DFT results

PBE+U gives tetragonal Pb2ZrHfO6 [P4mm, No. 99] a calculated smallest direct gap of 2.514 eV.